Relaxed structures from a DFT study of Ga on As's site near the interface of Al2O3 on As-terminated GaAs(001)

They can include metastable forms and reference structures, such as a clean host or a free molecule. Learned potentials proposed many of the starting structures, and made any amorphous part.

A periodic cell (Al112As111Ga97H8O156, charge -1, net moment 1 μB), relaxed in HSE06:
484
Lattice="11.3358 11.3358 0 -11.3358 11.3358 0 -0.0883 -0.3394 31.3893" pbc="T T T"
As -1.755 3.469 -0.001
As -1.673 14.817 0.001
As 1.089 6.506 0.233
As 1.128 17.863 0.248
As -3.808 7.342 0.306
As -7.705 14.859 0.254
As 3.627 14.872 0.258
As -3.769 18.69 0.278
As 0.87 11.744 0.375
As -10.47 11.758 0.382
H 0.015 5.46 0.487
As -1.013 10.036 0.549
H 0.056 16.811 0.492
As -1.005 21.368 0.546
As -6.484 10.175 0.746
As 4.869 10.179 0.719
As -4.78 11.941 0.92
As 6.575 11.944 0.896
Ga -2.772 5.297 1.378
Ga -2.726 16.631 1.357
Ga -0.214 2.544 1.589
Ga -0.164 13.874 1.617
Ga 2.698 5.285 1.671
Ga 5.381 14.021 1.743
Ga 2.713 16.625 1.69
Ga 0.036 8.07 1.783
Ga 5.895 8.192 1.839
Ga -5.952 14.045 1.768
Ga 0.056 19.417 1.796
Ga -5.445 8.202 1.885
Ga 2.759 11.017 1.873
Ga -8.574 11.073 1.903
Ga 8.574 10.943 2.067
Ga -2.766 10.957 2.074
As -4.217 15.349 2.945
As 4.258 6.752 2.987
As 7.068 15.32 2.994
As 1.273 3.856 3.091
As -1.509 6.695 3.099
As 1.329 15.201 3.149
As -1.48 18.029 3.101
As 4.235 18.092 3.051
As 1.447 9.474 3.234
As 1.447 20.843 3.24
As -1.398 12.513 3.288
As 4.128 12.504 3.271
As 9.93 12.506 3.28
As -7.238 12.578 3.32
As 7.147 9.532 3.432
As -4.203 9.569 3.459
Ga -0.076 5.298 4.534
Ga -5.698 16.628 4.462
Ga 5.649 16.675 4.502
Ga 2.891 8.045 4.59
Ga 0.005 10.97 4.614
Ga 5.607 11.028 4.649
Ga -2.942 13.927 4.569
Ga 8.403 13.91 4.574
Ga -0.063 16.642 4.561
Ga 2.871 19.434 4.625
Ga -0.01 22.311 4.633
Ga 2.625 2.658 4.732
Ga -2.79 8.061 4.709
Ga -5.737 11.099 4.671
Ga 2.715 13.879 4.682
Ga -2.773 19.384 4.718
Ga -7.041 15.277 5.93
As -1.484 3.925 6.025
As -4.305 6.693 6.046
As 1.407 6.657 5.982
As 4.22 9.544 6.027
As -7.116 9.588 6.04
As 7.045 12.449 6.025
As -1.481 15.269 6.028
As 4.226 15.29 5.998
As -4.292 18.013 6.004
As 1.398 18.033 6.002
As -1.388 9.547 6.053
As -9.984 12.387 6.069
As 1.375 12.387 6.075
As -4.289 12.492 6.061
As -1.399 20.888 6.057
Ga 0.031 8.109 7.429
Ga 5.654 8.118 7.427
Ga -5.691 8.172 7.449
Ga -2.855 11.004 7.416
Ga 8.467 10.98 7.434
Ga -0.071 13.818 7.447
Ga 5.62 13.857 7.436
Ga -0.088 2.457 7.453
Ga 2.763 5.233 7.471
Ga -2.881 5.304 7.478
Ga -8.525 11.007 7.487
Ga 2.812 10.962 7.468
Ga -5.741 13.947 7.47
Ga -2.891 16.649 7.479
Ga 2.81 16.662 7.463
Ga 0.019 19.471 7.452
As 1.338 3.852 8.898
As -1.433 6.735 8.854
As 4.218 6.71 8.853
As 1.405 9.524 8.878
As -4.264 9.583 8.862
As 7.052 9.555 8.858
As -7.075 12.417 8.881
As -1.452 12.394 8.888
As 4.234 12.413 8.859
As 9.855 12.387 8.895
As -4.25 15.223 8.932
As 1.379 15.224 8.863
As 7.036 15.231 8.893
As -1.434 18.075 8.858
As 4.222 18.097 8.879
As 1.402 20.887 8.886
Ga -0.062 5.298 10.297
Ga -2.85 8.149 10.278
Ga 2.821 8.124 10.307
Ga -0.032 10.939 10.278
Ga -5.674 11.009 10.299
Ga 5.663 11.005 10.282
Ga -8.525 13.793 10.298
Ga -2.85 13.814 10.335
Ga 2.806 13.814 10.289
Ga 8.445 13.809 10.316
Ga -0.042 16.645 10.284
Ga -5.677 16.669 10.291
Ga 5.642 16.683 10.295
Ga -2.853 19.479 10.285
Ga 2.807 19.491 10.326
Ga -0.044 22.281 10.29
As -1.515 3.932 11.729
As -4.248 6.73 11.729
As 1.383 6.691 11.712
As -7.097 9.596 11.707
As -1.468 9.553 11.732
As 4.235 9.593 11.689
As -9.952 12.356 11.689
As 1.392 12.358 11.677
As -7.106 15.263 11.697
As -1.475 15.276 11.738
As 4.227 15.266 11.7
As 1.384 18.036 11.718
As -4.249 18.064 11.734
As -1.476 20.888 11.737
As -4.246 12.391 11.762
As 7.072 12.387 11.76
Ga -0.092 2.437 13.022
Ga -0.073 13.772 13.029
Ga -0.078 8.074 13.108
Ga -5.649 8.205 13.085
Ga 5.689 8.211 13.077
Ga -8.506 10.997 13.149
Ga 2.833 10.996 13.14
Ga -5.65 13.892 13.108
Ga 5.679 13.892 13.113
Ga -0.082 19.411 13.114
Ga 2.804 5.295 13.157
Ga -2.844 10.969 13.222
Ga 8.486 10.969 13.223
Ga 2.802 16.637 13.163
Ga -2.901 5.318 13.255
Ga -2.889 16.655 13.251
As 1.358 3.761 14.441
As 4.292 6.799 14.493
As 1.374 9.489 14.462
As -7.084 12.518 14.498
As 4.249 12.515 14.5
As 1.368 15.095 14.451
As 4.293 18.132 14.504
As 1.372 20.823 14.469
As -4.302 9.534 14.63
As 7.03 9.535 14.631
As -1.384 12.416 14.559
As 9.944 12.417 14.56
As -1.436 6.721 14.673
As -4.3 15.211 14.697
As 7.029 15.21 14.702
As -1.434 18.057 14.68
Ga -0.115 5.027 15.909
Ga 2.827 8.163 15.901
Ga 0.106 10.959 15.922
Ga -5.682 11.125 15.92
Ga 5.653 11.124 15.922
Ga -0.112 16.362 15.913
Ga 2.826 19.499 15.909
Ga 0.103 22.295 15.923
Ga -8.545 13.825 16.001
Ga 2.795 13.824 16.012
Ga -5.849 16.641 16.025
Ga 5.485 16.639 16.037
Ga -2.8 8.219 16.134
Ga -2.8 13.756 16.106
Ga 8.533 13.757 16.109
Ga -2.801 19.555 16.136
As 1.927 6.057 16.998
As 1.929 17.39 17.007
As -7.657 10.195 17.157
As -1.792 10.168 17.155
As 3.679 10.191 17.156
As 9.54 10.171 17.156
As 3.682 4.357 17.439
As -9.472 11.924 17.41
As 1.864 11.921 17.413
As -1.207 3.586 17.522
As -4.281 6.673 17.519
As -1.206 14.919 17.524
As 3.684 15.69 17.452
As -4.283 18.008 17.517
As -4.301 12.344 17.571
As 7.032 12.345 17.573
H -5.396 13.426 17.764
H 5.936 13.426 17.767
H 1.468 6.33 18.412
H 1.463 17.658 18.42
Al -2.63 5.205 18.598
Al -2.632 16.54 18.597
Al -1.305 9.838 19.419
Al -1.304 21.174 19.418
Al -7.106 10.254 19.502
Al 4.229 10.251 19.501
O -1.598 6.111 19.706
Al -4.944 7.386 19.731
Al 6.39 7.384 19.73
O -1.599 17.447 19.702
O -0.443 8.33 19.961
O -6.28 8.721 20.011
O 5.055 8.718 20.009
O -0.441 19.666 19.959
O -2.932 10.128 20.128
O 8.405 10.128 20.126
O -6.04 11.615 20.097
O 5.295 11.614 20.094
O -3.148 4.337 20.162
O 2.226 7.478 20.249
O -8.769 10.298 20.187
O 2.566 10.295 20.185
O -3.15 15.673 20.162
O 2.228 18.817 20.249
Al -4.066 11.464 20.27
Al 7.27 11.464 20.266
O -8.612 13.319 20.277
O 2.724 13.32 20.272
Al 1.181 9.067 20.404
O 0.058 10.648 20.422
Al -9.858 11.9 20.417
Al 1.477 11.9 20.411
O -5.858 14.575 20.43
O 5.478 14.575 20.425
Al 1.182 20.404 20.405
O 0.059 21.984 20.423
O 5.121 6.25 20.463
O -6.215 6.252 20.462
O 0.259 1.956 20.613
O 0.357 4.626 20.636
O -3.077 12.936 20.565
O 8.259 12.935 20.564
Al -6.896 13.122 20.582
Al 4.439 13.122 20.575
O 0.258 13.293 20.61
O 0.357 15.963 20.634
Al -7.399 7.547 20.711
Al 3.935 7.545 20.71
O 2.842 4.672 20.826
Al 1.55 5.899 20.809
O -3.596 7.745 20.799
O 7.74 7.744 20.796
Al -4.088 14.4 20.817
Al 7.248 14.399 20.814
O 2.841 16.009 20.821
Al 1.551 17.236 20.804
Al -1.449 4.759 20.932
Al -1.748 7.42 20.927
Al -1.449 16.094 20.93
Al -1.748 18.756 20.924
Al 1.53 3.258 20.956
Al 1.531 14.595 20.952
Al 4.592 4.688 21.142
Al 4.592 16.024 21.136
Al -1.352 1.659 21.29
Al -1.351 12.996 21.29
Al -3.464 9.246 21.855
Al 7.871 9.244 21.852
O -1.642 3.267 22.068
O -1.733 8.904 22.149
O -4.13 10.925 22.114
O 7.204 10.923 22.109
O -1.643 14.603 22.068
O -1.734 20.239 22.147
O -1.596 6.055 22.183
O 1.056 9.046 22.177
O -1.596 17.391 22.18
O 1.055 20.382 22.177
O -9.564 11.956 22.291
O 1.773 11.954 22.284
O 4.4 13.031 22.345
O -7.569 7.723 22.444
O 3.766 7.72 22.443
Al -0.405 10.124 22.385
O -6.936 13.031 22.352
Al -0.407 21.458 22.385
O 1.329 6.363 22.523
O -1.189 11.742 22.501
O 10.146 11.74 22.501
O 1.33 17.7 22.519
O -4.325 14.239 22.593
O 7.01 14.239 22.589
O 1.472 3.439 22.901
O 1.476 14.774 22.896
O -6.483 15.856 22.857
O 4.851 15.856 22.851
Al 2.074 7.91 23.019
O -7.202 10.243 22.964
O 4.138 10.241 22.955
Al -7.933 11.728 23.027
Al 3.404 11.725 23.018
Al 2.075 19.247 23.02
O -4.655 8.533 23.167
O 6.681 8.529 23.164
Al -6.395 8.815 23.272
Al 4.941 8.812 23.269
Al -2.769 3.062 23.415
Al -5.885 13.944 23.445
Al 5.449 13.944 23.438
Al -2.767 14.398 23.417
Al 1.341 1.794 23.579
Al 1.344 13.128 23.574
Al 1.307 5.055 23.716
Al -3.816 11.565 23.743
Al 7.518 11.564 23.737
Al 1.31 16.39 23.71
Al -1.799 5.933 23.909
Al -1.798 17.267 23.905
O -0.131 10.33 24.189
O -2.693 12.886 24.23
O 8.64 12.885 24.227
O -0.136 21.662 24.19
O -2.851 4.51 24.36
O -5.314 12.274 24.365
O 6.02 12.274 24.358
O -2.848 15.846 24.363
O -2.583 7.396 24.455
Al -1.284 11.747 24.538
Al 10.047 11.744 24.536
O -8.595 12.471 24.499
O 2.745 12.466 24.491
O -2.579 18.729 24.455
O -0.033 1.792 24.622
Al 4.606 5.052 24.59
O 2.765 5.597 24.588
O -2.675 10.42 24.558
O 8.657 10.419 24.553
O -0.027 13.131 24.621
Al 4.604 16.389 24.583
O 2.766 16.936 24.584
O -0.238 5.367 24.66
O 2.062 8.481 24.671
O -0.236 16.7 24.653
O 2.06 19.817 24.672
Al -4.592 7.673 24.815
Al 6.745 7.67 24.813
O -6.403 8.25 24.94
O 4.933 8.247 24.937
O -6.373 14.655 24.95
O 4.962 14.656 24.943
O -5.052 5.94 25.01
O -5.048 17.275 25.014
Al -2.214 8.893 25.332
Al -2.214 20.229 25.328
Al 0.783 9.52 25.395
Al 0.781 20.855 25.396
Al -3.843 4.896 25.826
Al -7.85 9.013 25.802
Al 3.487 9.009 25.802
Al -3.838 16.233 25.832
O 4.257 10.601 25.946
O -7.084 10.604 25.95
Al -5.722 11.708 25.998
Al 5.618 11.707 25.991
Al -8.476 11.885 26.186
Al 2.866 11.881 26.177
O -3.756 8.525 26.258
O 7.579 8.526 26.252
O -0.603 8.752 26.285
O -0.605 20.088 26.286
Al -0.021 1.977 26.406
Al 2.743 6.031 26.377
O -9.416 10.346 26.383
O 1.925 10.344 26.381
Al -0.007 13.313 26.406
Al 2.743 17.372 26.373
O 4.16 5.041 26.475
Al -0.512 5.124 26.505
O -1.026 11.846 26.503
O 10.3 11.844 26.505
O 4.156 16.374 26.472
Al -0.508 16.457 26.494
O -2.355 5.622 26.588
O -2.343 16.95 26.595
Al -6.597 14.724 26.725
Al 4.738 14.723 26.717
O 1.709 1.87 26.817
O -6.875 12.856 26.834
O 4.467 12.856 26.826
O 1.725 13.206 26.807
O -4.352 11.397 26.932
O 6.993 11.403 26.921
O 1.149 16.951 26.948
O -0.723 3.464 26.965
O 1.151 5.607 26.954
O 3.175 7.683 26.956
O -0.709 14.8 26.966
O -4.777 15.174 26.956
O 6.554 15.175 26.951
O 3.175 19.023 26.958
Al -3.617 8.415 27.984
Al 7.72 8.401 27.976
Al -0.215 8.687 28.103
Al -0.219 20.022 28.105
Al -0.996 11.648 28.273
Al 10.327 11.64 28.276
Al -2.509 5.665 28.364
O -7.566 14.497 28.41
O 3.766 14.491 28.409
Al -2.5 16.989 28.374
O -3.913 6.752 28.483
Al 1.756 13.701 28.549
O -3.912 18.072 28.464
Al 1.727 2.361 28.56
O -0.784 5.526 28.606
O -1.923 8.611 28.612
Al -4.394 11.472 28.646
Al 6.948 11.465 28.635
O -0.775 16.851 28.623
O -1.927 19.935 28.611
O -0.13 1.765 28.705
O 1.048 7.624 28.666
Al 2.966 7.712 28.749
O 0.205 10.34 28.658
Al -6.886 12.741 28.744
Al 4.458 12.735 28.732
O -0.104 13.102 28.695
Al -4.524 14.916 28.73
Al 6.81 14.917 28.725
O 1.046 18.959 28.667
O 0.199 21.675 28.66
Al 2.964 19.054 28.75
O -2.862 4.04 28.856
Al 1.053 5.743 28.892
O -2.86 15.369 28.874
Al 1.06 17.079 28.883
Al -0.793 3.534 29.041
O -6.195 11.104 29
O 5.15 11.099 28.98
O -5.097 13.272 28.981
O 6.239 13.273 28.975
Al -0.76 14.869 29.044
O 1.058 3.896 29.126
O 2.916 5.902 29.06
O 8.802 11.334 29.111
O -2.524 11.355 29.107
O -8.671 12.231 29.059
O 2.678 12.228 29.056
O 1.086 15.235 29.117
O 2.921 17.242 29.052
O -4.217 9.548 29.212
O 7.106 9.531 29.201
O -6.498 7.807 29.287
O 4.842 7.795 29.28
O -8.401 9.436 29.374
O 2.948 9.433 29.362
O -5.669 16.206 29.392
O 5.664 16.209 29.385
Al 3.911 4.495 29.627
Al -9.588 10.757 29.561
Al 1.76 10.752 29.552
Al 3.909 15.833 29.619
Al -5.232 6.587 29.733
Al 6.115 6.582 29.726
Al -6.594 9.559 29.747
Al 4.762 9.551 29.725
Al -2.534 9.736 29.954
Al 8.787 9.708 29.964
H 6.863 11.794 30.832
H -4.489 11.77 30.852

A periodic cell (Al112As111Ga97H8O156, charge -2), relaxed in HSE06:
484
Lattice="11.3358 11.3358 0 -11.3358 11.3358 0 -0.0883 -0.3394 31.3893" pbc="T T T"
As -1.742 3.452 0.001
As -1.677 14.81 -0.002
As 1.094 6.497 0.232
As -7.707 14.851 0.247
As 1.12 17.85 0.246
As -3.793 7.325 0.291
As 3.632 14.863 0.256
As -3.777 18.68 0.283
As -10.467 11.745 0.375
As 0.869 11.743 0.37
H 0.014 5.457 0.48
As -1.008 10.029 0.544
H 0.051 16.793 0.485
As -1.004 21.358 0.543
As -6.469 10.139 0.72
As 4.871 10.179 0.72
As -4.779 11.919 0.901
As 6.579 11.941 0.893
Ga -2.753 5.286 1.377
Ga -2.75 16.611 1.369
Ga -0.189 2.557 1.606
Ga -0.171 13.868 1.617
Ga 2.695 5.27 1.684
Ga 5.388 14.018 1.746
Ga 2.711 16.616 1.688
Ga 0.044 8.065 1.783
Ga 5.883 8.184 1.847
Ga -5.958 14.022 1.766
Ga 0.044 19.401 1.799
Ga -5.43 8.18 1.872
Ga -8.567 11.025 1.87
Ga 2.759 11.019 1.871
Ga -2.767 10.946 2.068
Ga 8.579 10.94 2.069
As 4.248 6.75 2.995
As -4.248 15.347 2.958
As 7.077 15.316 2.993
As 4.239 18.082 3.044
As 1.312 3.826 3.121
As -1.487 6.676 3.1
As 1.323 15.198 3.148
As -1.498 18.02 3.104
As 1.449 9.478 3.231
As 1.442 20.826 3.232
As -7.242 12.514 3.271
As -1.404 12.51 3.282
As 4.129 12.504 3.271
As 9.94 12.501 3.278
As -4.193 9.543 3.448
As 7.145 9.53 3.43
Ga -0.036 5.296 4.549
Ga -5.744 16.616 4.505
Ga 5.655 16.67 4.5
Ga 2.872 8.039 4.604
Ga 0.001 10.97 4.61
Ga -5.731 11.077 4.649
Ga -2.958 13.918 4.563
Ga 8.419 13.909 4.578
Ga -0.074 16.637 4.563
Ga 2.872 19.426 4.62
Ga 0 22.308 4.639
Ga -2.775 8.047 4.703
Ga 5.607 11.025 4.654
Ga -8.598 13.947 4.738
Ga 2.712 13.878 4.681
Ga -2.784 19.382 4.731
As -1.468 3.926 6.026
As -4.298 6.689 6.044
As 1.396 6.681 6.016
As 4.217 9.545 6.03
As -7.117 9.581 6.035
As -4.278 12.458 6.046
As 7.051 12.452 6.025
Ga -7.094 15.305 5.979
As -1.496 15.266 6.026
As 4.227 15.289 5.998
As -4.306 18.018 6.013
As 1.393 18.029 5.999
As -1.391 9.549 6.05
As -9.968 12.385 6.054
As 1.37 12.389 6.075
As -1.401 20.888 6.055
Ga 2.876 5.275 7.422
Ga 0.025 8.123 7.422
Ga -5.689 8.171 7.444
Ga -2.855 10.996 7.402
Ga 8.481 10.992 7.439
Ga -0.083 13.818 7.444
Ga -5.764 13.917 7.385
Ga 5.624 13.858 7.436
Ga -0.041 2.481 7.455
Ga -2.867 5.305 7.477
Ga 5.648 8.127 7.45
Ga -8.529 11.005 7.484
Ga 2.808 10.962 7.47
Ga -2.913 16.644 7.482
Ga 2.807 16.662 7.462
Ga 0.013 19.469 7.452
As 1.373 3.914 8.871
As -1.431 6.743 8.859
As 4.2 6.773 8.9
As 1.396 9.538 8.886
As -4.266 9.584 8.862
As 7.06 9.574 8.861
As -7.075 12.419 8.87
As -1.468 12.4 8.887
As 4.232 12.418 8.86
As 9.876 12.407 8.887
As -4.291 15.21 8.904
As 1.372 15.225 8.862
As 7.042 15.235 8.893
As -1.444 18.073 8.856
As 4.222 18.096 8.877
As 1.4 20.883 8.885
Ga -0.049 5.295 10.287
Ga -2.853 8.151 10.275
Ga 2.824 8.167 10.336
Ga -5.685 11.014 10.289
Ga -0.04 10.953 10.275
Ga 5.666 11.017 10.287
Ga -8.533 13.818 10.265
Ga -2.874 13.833 10.318
Ga 2.802 13.818 10.289
Ga 8.458 13.816 10.314
Ga -0.05 16.648 10.282
Ga -5.69 16.685 10.271
Ga 5.644 16.684 10.293
Ga -2.855 19.485 10.284
Ga 2.806 19.492 10.323
Ga -0.041 22.289 10.286
As -1.512 3.945 11.732
As -4.251 6.733 11.733
As 1.379 6.707 11.715
As -7.099 9.597 11.707
As -1.473 9.56 11.732
As 4.235 9.629 11.715
As -9.947 12.371 11.678
As 1.387 12.367 11.682
As -7.11 15.271 11.689
As -1.486 15.279 11.734
As 4.225 15.27 11.701
As 1.381 18.037 11.719
As -4.254 18.067 11.731
As -1.474 20.895 11.736
As -4.254 12.396 11.756
As 7.078 12.4 11.761
Ga -0.09 2.443 13.015
Ga -0.081 13.782 13.027
Ga 2.801 5.303 13.146
Ga -0.081 8.081 13.108
Ga -5.653 8.209 13.085
Ga 5.688 8.218 13.075
Ga -8.509 11.007 13.139
Ga -5.657 13.9 13.098
Ga 5.681 13.9 13.115
Ga -0.083 19.418 13.112
Ga -2.851 10.978 13.215
Ga 2.832 11.021 13.157
Ga 8.487 10.975 13.221
Ga 2.798 16.64 13.164
Ga -2.893 16.664 13.247
Ga -2.901 5.322 13.257
As 1.357 3.768 14.44
As 4.29 6.806 14.493
As 1.37 9.5 14.466
As -7.085 12.524 14.497
As 4.249 12.535 14.517
As 1.364 15.101 14.456
As 4.289 18.135 14.508
As 1.371 20.833 14.466
As -4.305 9.539 14.63
As 7.03 9.542 14.633
As -1.389 12.421 14.56
As 9.946 12.424 14.56
As -1.438 6.728 14.677
As -4.304 15.216 14.694
As 7.027 15.217 14.71
As -1.436 18.063 14.68
Ga -0.115 5.032 15.908
Ga 2.824 8.169 15.899
Ga 0.101 10.967 15.925
Ga -5.685 11.13 15.918
Ga 5.652 11.129 15.926
Ga -0.116 16.369 15.914
Ga 2.821 19.506 15.906
Ga 0.102 22.303 15.922
Ga -8.547 13.831 15.999
Ga 2.792 13.837 16.024
Ga -5.852 16.645 16.021
Ga 5.479 16.643 16.041
Ga -2.802 8.225 16.133
Ga -2.805 13.764 16.104
Ga 8.534 13.761 16.11
Ga -2.802 19.562 16.134
As 1.927 6.06 17.001
As 1.923 17.399 17.012
As -7.659 10.199 17.159
As -1.796 10.174 17.159
As 3.676 10.197 17.16
As 9.542 10.175 17.159
As 3.682 4.361 17.44
As -9.473 11.929 17.414
As 1.861 11.926 17.421
As -1.207 3.59 17.525
As -4.282 6.677 17.522
As -1.21 14.924 17.525
As 3.677 15.703 17.463
As -4.283 18.012 17.518
As -4.302 12.347 17.574
As 7.036 12.345 17.58
H -5.398 13.426 17.773
H 5.94 13.425 17.78
H 1.466 6.326 18.417
H 1.451 17.668 18.424
Al -2.632 5.208 18.6
Al -2.634 16.544 18.598
Al -1.304 9.838 19.418
Al -1.302 21.174 19.418
Al -7.106 10.255 19.501
Al 4.229 10.253 19.501
O -1.598 6.113 19.709
Al -4.943 7.387 19.733
Al 6.392 7.385 19.73
O -1.599 17.448 19.706
O -0.441 8.33 19.963
O -6.279 8.722 20.013
O 5.056 8.72 20.012
O -0.44 19.666 19.962
O -2.931 10.129 20.131
O 8.407 10.128 20.129
O -6.041 11.616 20.099
O 5.294 11.615 20.096
O -3.149 4.339 20.166
O -8.769 10.298 20.19
O 2.567 10.296 20.189
O -3.15 15.676 20.166
O 2.227 7.48 20.252
Al -4.065 11.467 20.264
Al 7.273 11.466 20.26
O -8.611 13.322 20.279
O 2.724 13.323 20.275
O 2.229 18.818 20.252
Al 1.182 9.069 20.406
O 0.058 10.649 20.424
Al -9.858 11.901 20.413
Al 1.477 11.901 20.406
O -5.858 14.576 20.431
O 5.479 14.576 20.428
Al 1.183 20.406 20.406
O 0.059 21.985 20.425
O -6.214 6.253 20.466
O 5.122 6.252 20.465
O 0.259 1.957 20.614
O 0.358 4.627 20.639
O -3.076 12.938 20.567
O 8.262 12.937 20.566
Al -6.896 13.123 20.582
Al 4.44 13.123 20.577
O 0.258 13.294 20.611
O 0.357 15.964 20.637
Al -7.398 7.549 20.712
Al 3.937 7.547 20.711
O 2.842 4.673 20.828
Al 1.551 5.9 20.809
O -3.595 7.747 20.802
O 7.74 7.746 20.799
Al -4.087 14.401 20.819
Al 7.249 14.4 20.817
O 2.842 16.01 20.827
Al 1.551 17.237 20.806
Al -1.449 4.76 20.933
Al -1.747 7.422 20.93
Al -1.449 16.096 20.931
Al -1.748 18.757 20.927
Al 1.531 3.259 20.958
Al 1.531 14.595 20.955
Al 4.593 4.689 21.143
Al 4.593 16.025 21.138
Al -1.35 1.66 21.291
Al -1.351 12.997 21.29
Al -3.463 9.249 21.855
Al 7.872 9.247 21.853
O -1.641 3.267 22.071
O -4.129 10.927 22.113
O 7.206 10.926 22.109
O -1.642 14.604 22.07
O -1.733 20.24 22.149
O -1.595 6.056 22.185
O -1.732 8.906 22.151
O 1.056 9.046 22.178
O -1.596 17.391 22.183
O 1.056 20.382 22.178
O -9.564 11.957 22.29
O 1.772 11.956 22.284
O 4.4 13.031 22.347
O -7.569 7.723 22.445
O 3.767 7.721 22.445
Al -0.404 10.126 22.385
O -6.935 13.033 22.352
Al -0.406 21.46 22.386
O 1.33 6.362 22.524
O -1.188 11.743 22.502
O 10.146 11.741 22.502
O 1.329 17.699 22.521
O -4.324 14.24 22.594
O 7.012 14.238 22.592
O 1.472 3.439 22.903
O 1.474 14.774 22.899
O -6.482 15.858 22.857
O 4.854 15.857 22.853
Al 2.074 7.91 23.02
O -7.2 10.244 22.959
O 4.138 10.242 22.954
Al -7.933 11.728 23.025
Al 3.402 11.725 23.017
Al 2.074 19.246 23.02
O -4.655 8.534 23.167
O 6.681 8.532 23.166
Al -6.396 8.816 23.272
Al 4.941 8.814 23.27
Al -2.767 3.061 23.417
Al -5.884 13.942 23.446
Al 5.451 13.94 23.441
Al -2.766 14.398 23.419
Al 1.341 1.793 23.582
Al 1.342 13.127 23.576
Al 1.308 5.055 23.718
Al -3.815 11.565 23.742
Al 7.521 11.564 23.738
Al 1.308 16.39 23.713
Al -1.798 5.932 23.912
Al -1.798 17.267 23.909
O -0.13 10.33 24.189
O -2.692 12.886 24.231
O 8.642 12.885 24.23
O -0.133 21.663 24.19
O -2.851 4.51 24.36
O -5.313 12.274 24.364
O 6.023 12.273 24.359
O -2.849 15.846 24.364
O -2.582 7.395 24.454
Al -1.284 11.746 24.541
Al 10.049 11.744 24.541
O -8.593 12.468 24.498
O 2.745 12.465 24.491
O -2.58 18.729 24.455
O -0.031 1.791 24.626
Al 4.605 5.052 24.591
O 2.765 5.597 24.591
O -2.675 10.419 24.556
O 8.659 10.418 24.554
O -0.028 13.13 24.624
Al 4.605 16.387 24.585
O 2.766 16.933 24.585
O -0.238 5.366 24.66
O 2.061 8.481 24.671
O -0.236 16.701 24.656
O 2.06 19.816 24.671
Al -4.593 7.672 24.815
Al 6.744 7.671 24.814
O -6.404 8.249 24.939
O 4.933 8.247 24.938
O -6.375 14.654 24.949
O 4.959 14.653 24.943
O -5.051 5.939 25.011
O -5.047 17.275 25.014
Al -2.215 8.892 25.331
Al -2.214 20.228 25.33
Al 0.782 9.519 25.396
Al 0.781 20.854 25.396
Al -3.841 4.896 25.828
Al -7.852 9.013 25.803
Al 3.485 9.009 25.803
Al -3.838 16.233 25.834
O -7.079 10.602 25.947
O 4.258 10.6 25.943
Al -5.719 11.708 25.998
Al 5.619 11.704 25.992
Al -8.471 11.884 26.187
Al 2.867 11.881 26.178
O -3.758 8.525 26.254
O 7.579 8.525 26.252
O -0.604 8.75 26.284
O -0.604 20.085 26.284
Al -0.018 1.973 26.414
Al 2.743 6.028 26.382
O -9.409 10.342 26.379
O 1.927 10.343 26.38
Al -0.01 13.31 26.412
Al 2.743 17.367 26.375
O 4.162 5.04 26.474
Al -0.51 5.12 26.507
O -1.028 11.841 26.501
O 10.303 11.837 26.504
O 4.158 16.372 26.471
Al -0.509 16.456 26.502
O -2.351 5.619 26.589
O -2.345 16.953 26.595
Al -6.597 14.723 26.726
Al 4.739 14.72 26.719
O 1.714 1.869 26.814
O -6.872 12.855 26.831
O 4.467 12.853 26.825
O 1.725 13.206 26.805
O -4.345 11.402 26.928
O 6.994 11.4 26.921
O 6.556 15.17 26.948
O 1.151 16.945 26.949
O -0.724 3.461 26.962
O 1.151 5.604 26.955
O 3.175 7.683 26.956
O -0.715 14.798 26.963
O -4.777 15.172 26.954
O 3.174 19.019 26.953
Al -3.618 8.406 27.98
Al 7.719 8.399 27.977
Al -0.218 8.682 28.105
Al -0.218 20.015 28.106
Al -0.999 11.639 28.272
Al 10.332 11.632 28.276
Al -2.507 5.659 28.366
O -7.568 14.495 28.406
O 3.766 14.488 28.406
Al -2.502 16.991 28.376
O -3.914 6.741 28.47
Al 1.755 13.697 28.548
O -3.916 18.071 28.464
Al 1.735 2.358 28.559
O -0.783 5.52 28.608
O -1.927 8.604 28.609
Al -4.392 11.472 28.643
Al 6.949 11.458 28.636
O -0.775 16.851 28.616
O -1.927 19.929 28.609
O -0.125 1.76 28.692
O 1.047 7.62 28.665
Al 2.966 7.709 28.749
O 0.205 10.335 28.653
Al -6.884 12.739 28.746
Al 4.458 12.73 28.734
O -0.106 13.097 28.684
Al -4.525 14.916 28.73
Al 6.812 14.911 28.724
O 1.049 18.954 28.667
Al 2.969 19.048 28.747
O 0.205 21.668 28.653
O -2.861 4.033 28.855
Al 1.053 5.739 28.9
O -2.862 15.37 28.87
Al 1.06 17.076 28.89
Al -0.789 3.527 29.048
O -6.191 11.101 28.986
O 5.149 11.094 28.976
O -5.097 13.272 28.977
O 6.239 13.268 28.972
Al -0.765 14.864 29.048
O 2.922 17.235 29.05
O 1.061 3.891 29.123
O 2.918 5.898 29.053
O -2.526 11.344 29.102
O 8.806 11.328 29.107
O -8.667 12.224 29.05
O 2.677 12.223 29.05
O 1.083 15.229 29.116
O -4.225 9.538 29.202
O 7.108 9.531 29.2
O -6.492 7.793 29.267
O 4.84 7.794 29.278
O -8.388 9.43 29.36
O 2.945 9.43 29.36
O -5.671 16.205 29.386
O 5.665 16.2 29.379
Al 3.91 4.491 29.629
Al -9.579 10.747 29.561
Al 1.758 10.749 29.553
Al 3.91 15.826 29.621
Al -5.228 6.576 29.727
Al 6.112 6.579 29.73
Al -6.572 9.547 29.727
Al 4.758 9.549 29.729
Al -2.543 9.725 29.958
Al 8.788 9.704 29.966
H -4.459 11.722 30.835
H 6.866 11.795 30.828
